Simulation summary

Crystal & Symmetry & System & Functional & Al–H bond length at the defect (64-site supercell, single k-point) [Å] \\
\hline
zinc-blende ZnSe & F-43m & aluminum-hydrogen pair (Al_Zn–H_i), charge 0, C3v symmetry & RPBE at r2SCAN's lattice & 1.630 \\